Simulation summary

[HSE06 with spin–orbit coupling] Bi2S3 [C2/m], holes: Seebeck coefficient at 300 K (doping 1e+18 per cm³) = 501 μV/K, Seebeck coefficient at 300 K (doping 1e+19 per cm³) = 304 μV/K, Seebeck coefficient at 300 K (doping 1e+20 per cm³) = 127 μV/K, Seebeck coefficient at 300 K (doping 1e+21 per cm³) = 39 μV/K
[r2SCAN with spin–orbit coupling] Ge5Te4S [Imm2], electrons (remark: The undoped crystal's own electrons and holes change the coefficient by 10 μV/K or more up to 10¹⁹ per cm³ at 600 K and up to 10²⁰ at 900 K, and the second set's often at heavier doping and lower temperature too. Those values, of which some even have their sign reversed, hang on the gap, and on giving electrons and holes the same relaxation time. r2SCAN usually makes a gap too narrow. HSE06 gives these bands a gap of 0.47 eV): Seebeck coefficient at 300 K (doping 1e+18 per cm³) = -469 μV/K, Seebeck coefficient at 300 K (doping 1e+19 per cm³) = -283 μV/K, Seebeck coefficient at 300 K (doping 1e+20 per cm³) = -123 μV/K, Seebeck coefficient at 300 K (doping 1e+21 per cm³) = -56 μV/K
[r2SCAN with spin–orbit coupling] Pb2KBr5 [I4/mcm], electrons: Seebeck coefficient at 300 K (doping 1e+18 per cm³) = -522 μV/K, Seebeck coefficient at 300 K (doping 1e+19 per cm³) = -325 μV/K, Seebeck coefficient at 300 K (doping 1e+20 per cm³) = -139 μV/K, Seebeck coefficient at 300 K (doping 1e+21 per cm³) = -43 μV/K
[r2SCAN with spin–orbit coupling] Mg2SrO3 [Immm], holes: Seebeck coefficient at 300 K (doping 1e+18 per cm³) = 519 μV/K, Seebeck coefficient at 300 K (doping 1e+19 per cm³) = 323 μV/K, Seebeck coefficient at 300 K (doping 1e+20 per cm³) = 145 μV/K, Seebeck coefficient at 300 K (doping 1e+21 per cm³) = 59 μV/K
[r2SCAN with spin–orbit coupling] HfAg2As2O6 [C2/m], electrons: Seebeck coefficient at 300 K (doping 1e+18 per cm³) = -418 μV/K, Seebeck coefficient at 300 K (doping 1e+19 per cm³) = -226 μV/K, Seebeck coefficient at 300 K (doping 1e+20 per cm³) = -77 μV/K, Seebeck coefficient at 300 K (doping 1e+21 per cm³) = -23 μV/K
[r2SCAN with spin–orbit coupling] CuLaOTe [P4/nmm], holes: Seebeck coefficient at 300 K (doping 1e+18 per cm³) = 434 μV/K, Seebeck coefficient at 300 K (doping 1e+19 per cm³) = 244 μV/K, Seebeck coefficient at 300 K (doping 1e+20 per cm³) = 102 μV/K, Seebeck coefficient at 300 K (doping 1e+21 per cm³) = 39 μV/K
[HSE06 with spin–orbit coupling] AuInTe2 [I-42m], holes: Seebeck coefficient at 300 K (doping 1e+18 per cm³) = 578 μV/K, Seebeck coefficient at 300 K (doping 1e+19 per cm³) = 380 μV/K, Seebeck coefficient at 300 K (doping 1e+20 per cm³) = 188 μV/K, Seebeck coefficient at 300 K (doping 1e+21 per cm³) = 57 μV/K
[r2SCAN with spin–orbit coupling] TiSrBaSe4 [P21/m], holes: Seebeck coefficient at 300 K (doping 1e+18 per cm³) = 629 μV/K, Seebeck coefficient at 300 K (doping 1e+19 per cm³) = 431 μV/K, Seebeck coefficient at 300 K (doping 1e+20 per cm³) = 234 μV/K, Seebeck coefficient at 300 K (doping 1e+21 per cm³) = 65 μV/K
[HSE06 with spin–orbit coupling] RuVAs [F-43m], electrons: Seebeck coefficient at 300 K (doping 1e+18 per cm³) = -605 μV/K, Seebeck coefficient at 300 K (doping 1e+19 per cm³) = -408 μV/K, Seebeck coefficient at 300 K (doping 1e+20 per cm³) = -217 μV/K, Seebeck coefficient at 300 K (doping 1e+21 per cm³) = -87 μV/K
[r2SCAN with spin–orbit coupling] Sr2NI [R-3m], holes (remark: The holes are so heavy that they may hop rather than move in bands, which the calculation assumes): Seebeck coefficient at 300 K (doping 1e+18 per cm³) = 846 μV/K, Seebeck coefficient at 300 K (doping 1e+19 per cm³) = 647 μV/K, Seebeck coefficient at 300 K (doping 1e+20 per cm³) = 449 μV/K, Seebeck coefficient at 300 K (doping 1e+21 per cm³) = 253 μV/K
[r2SCAN with spin–orbit coupling] LiK3P2O7 [C2221], electrons: Seebeck coefficient at 300 K (doping 1e+18 per cm³) = -409 μV/K, Seebeck coefficient at 300 K (doping 1e+19 per cm³) = -217 μV/K, Seebeck coefficient at 300 K (doping 1e+20 per cm³) = -71 μV/K
[r2SCAN with spin–orbit coupling] AlYTeO6 [P-31c], holes: Seebeck coefficient at 300 K (doping 1e+18 per cm³) = 772 μV/K, Seebeck coefficient at 300 K (doping 1e+19 per cm³) = 574 μV/K, Seebeck coefficient at 300 K (doping 1e+20 per cm³) = 376 μV/K, Seebeck coefficient at 300 K (doping 1e+21 per cm³) = 180 μV/K
[r2SCAN with spin–orbit coupling] MgY2Ge2 [P4/mbm], holes (remark: The undoped crystal's own electrons and holes change the coefficient by 10 μV/K or more up to 10²¹ per cm³ at 300 K, up to 10²¹ at 600 K and up to 10²¹ at 900 K, and the second set's often at heavier doping and lower temperature too. Those values hang on the overlap, and on giving electrons and holes the same relaxation time. r2SCAN can close a real gap. HSE06 gives these bands no gap): Seebeck coefficient at 300 K (doping 1e+18 per cm³) = 2 μV/K, Seebeck coefficient at 300 K (doping 1e+19 per cm³) = 2 μV/K, Seebeck coefficient at 300 K (doping 1e+20 per cm³) = 2 μV/K, Seebeck coefficient at 300 K (doping 1e+21 per cm³) = 1 μV/K
[r2SCAN with spin–orbit coupling] Cu2CdSiTe2S2 [Fmm2], electrons (remark: The undoped crystal's own electrons and holes change the coefficient by 10 μV/K or more up to 10¹⁹ per cm³ at 900 K, and the second set's often at heavier doping and lower temperature too. Those values hang on the gap, and on giving electrons and holes the same relaxation time. r2SCAN usually makes a gap too narrow. HSE06 gives these bands a gap of 1.14 eV): Seebeck coefficient at 300 K (doping 1e+18 per cm³) = -350 μV/K, Seebeck coefficient at 300 K (doping 1e+19 per cm³) = -179 μV/K, Seebeck coefficient at 300 K (doping 1e+20 per cm³) = -62 μV/K
[r2SCAN with spin–orbit coupling] Sr2AlSiP [P21/m], electrons (remark: The undoped crystal's own electrons and holes change the coefficient by 10 μV/K or more up to 10¹⁹ per cm³ at 600 K and up to 10²⁰ at 900 K, and the second set's often at heavier doping and lower temperature too. Those values, of which some even have their sign reversed, hang on the gap, and on giving electrons and holes the same relaxation time. r2SCAN usually makes a gap too narrow. HSE06 gives these bands a gap of 0.73 eV): Seebeck coefficient at 300 K (doping 1e+18 per cm³) = -550 μV/K, Seebeck coefficient at 300 K (doping 1e+19 per cm³) = -353 μV/K, Seebeck coefficient at 300 K (doping 1e+20 per cm³) = -168 μV/K, Seebeck coefficient at 300 K (doping 1e+21 per cm³) = -43 μV/K
[r2SCAN with spin–orbit coupling] InAgGeS4 [I-4], holes: Seebeck coefficient at 300 K (doping 1e+18 per cm³) = 713 μV/K, Seebeck coefficient at 300 K (doping 1e+19 per cm³) = 515 μV/K, Seebeck coefficient at 300 K (doping 1e+20 per cm³) = 320 μV/K, Seebeck coefficient at 300 K (doping 1e+21 per cm³) = 148 μV/K
[r2SCAN with spin–orbit coupling] CsB9H14 [P-1], holes (remark: The holes are so heavy that they may hop rather than move in bands, which the calculation assumes): Seebeck coefficient at 300 K (doping 1e+18 per cm³) = 749 μV/K, Seebeck coefficient at 300 K (doping 1e+19 per cm³) = 550 μV/K, Seebeck coefficient at 300 K (doping 1e+20 per cm³) = 352 μV/K, Seebeck coefficient at 300 K (doping 1e+21 per cm³) = 153 μV/K
[HSE06 with spin–orbit coupling] CsCl-type BeTi, holes: Seebeck coefficient at 300 K (doping 1e+18 per cm³) = 25 μV/K, Seebeck coefficient at 300 K (doping 1e+19 per cm³) = 25 μV/K, Seebeck coefficient at 300 K (doping 1e+20 per cm³) = 24 μV/K, Seebeck coefficient at 300 K (doping 1e+21 per cm³) = 18 μV/K
[HSE06 with spin–orbit coupling] LiKSi2O5 [P21], electrons: Seebeck coefficient at 300 K (doping 1e+18 per cm³) = -405 μV/K, Seebeck coefficient at 300 K (doping 1e+19 per cm³) = -214 μV/K, Seebeck coefficient at 300 K (doping 1e+20 per cm³) = -69 μV/K
[HSE06 with spin–orbit coupling] SnBeCu2Se4 [I-4], electrons: Seebeck coefficient at 300 K (doping 1e+18 per cm³) = -264 μV/K, Seebeck coefficient at 300 K (doping 1e+19 per cm³) = -132 μV/K, Seebeck coefficient at 300 K (doping 1e+20 per cm³) = -72 μV/K
[HSE06 with spin–orbit coupling] Ba2Ta2O7 [Cmcm], holes: Seebeck coefficient at 300 K (doping 1e+18 per cm³) = 655 μV/K, Seebeck coefficient at 300 K (doping 1e+19 per cm³) = 458 μV/K, Seebeck coefficient at 300 K (doping 1e+20 per cm³) = 269 μV/K, Seebeck coefficient at 300 K (doping 1e+21 per cm³) = 110 μV/K
[HSE06 with spin–orbit coupling] RbH2PO2 [Pnma], electrons: Seebeck coefficient at 300 K (doping 1e+18 per cm³) = -586 μV/K, Seebeck coefficient at 300 K (doping 1e+19 per cm³) = -388 μV/K, Seebeck coefficient at 300 K (doping 1e+20 per cm³) = -201 μV/K, Seebeck coefficient at 300 K (doping 1e+21 per cm³) = -61 μV/K
[HSE06 with spin–orbit coupling] ThBa3Se7 [Imm2], holes: Seebeck coefficient at 300 K (doping 1e+18 per cm³) = 556 μV/K, Seebeck coefficient at 300 K (doping 1e+19 per cm³) = 361 μV/K, Seebeck coefficient at 300 K (doping 1e+20 per cm³) = 191 μV/K, Seebeck coefficient at 300 K (doping 1e+21 per cm³) = 67 μV/K
[HSE06 with spin–orbit coupling] SrSF [Cmce], holes: Seebeck coefficient at 300 K (doping 1e+18 per cm³) = 547 μV/K, Seebeck coefficient at 300 K (doping 1e+19 per cm³) = 349 μV/K, Seebeck coefficient at 300 K (doping 1e+20 per cm³) = 154 μV/K, Seebeck coefficient at 300 K (doping 1e+21 per cm³) = 23 μV/K